WC predicts that CuSn [P6/mmm, no. 191] has a density of states within about 0.2 eV of the Fermi energy of 0.403 states/eV per atom.

HSE12s predicts that Au3AgBi2 [I4/mmm] has a density of states within about 0.2 eV of the Fermi energy of 0.344 states/eV per atom.

DFT (LDA) predicts that TaW3 [P4/mmm] has a density of states within about 0.2 eV of the Fermi energy of 0.392 states/eV per atom and a Fermi-surface average of vF of 7.758 10⁵ m/s.

DFT (LDA) predicts that TiAu4 [I4/m] has a density of states within about 0.2 eV of the Fermi energy of 0.690 states/eV per atom.

LDA (VWN) gives Mo2SSe2Te [P3m1] a density of states within about 0.2 eV of the Fermi energy of 0.417 states/eV per atom.

DFT-r2SCAN gives Pb₄GeSn₃ [Cmm2, no. 35] ([001] axis strained uniaxially by +1.2%) a density of states within about 0.2 eV of the Fermi energy of 0.172 states/eV per atom, an energy relative to the unstrained structure of 0.570 meV per atom and a tension-positive uniaxial stress of 0.365 GPa.

DFT-HSE06 gives Ni2CuIn [P4/mmm] a density of states within about 0.2 eV of the Fermi energy of 0.236 states/eV per atom and a Fermi-surface average of vF of 6.702 10⁵ m/s.

DFT-PBEsol predicts that BaPd2Cu3 [P6/mmm] has a density of states within about 0.2 eV of the Fermi energy of 0.301 states/eV per atom, a G_VRH of 41.31 GPa, a polycrystalline Young's modulus (Hill) of 109.2 GPa, an elastic stiffness constant C11 of 134.3 GPa, an elastic stiffness constant C12 of 70.24 GPa and an elastic stiffness constant C13 of 83.28 GPa.

vdW-DF2 gives GaRhHfMg [F4̄3m, no. 216] a density of states within about 0.2 eV of the Fermi energy of 0.568 states/eV per atom and a Fermi-surface average of vF of 5.006 10⁵ m/s.

HSE12s gives RhNb₄ [R3̄m, no. 166] a density of states within about 0.2 eV of the Fermi energy of 0.624 states/eV per atom.

DFT-r2SCAN predicts that MoC [Cmcm] (at 4 GPa) has a density of states within about 0.2 eV of the Fermi energy of 0.468 states/eV per atom and a Fermi-surface average of vF of 6.150 10⁵ m/s.

r2SCAN+SOC predicts that SnAgTi₆ [P6̄m2, no. 187] (remark: doubtful: the average over energy may be far from the value at the Fermi level itself, and can even change the other way) has a density of states within about 0.2 eV of the Fermi energy of 1.116 states/eV per atom.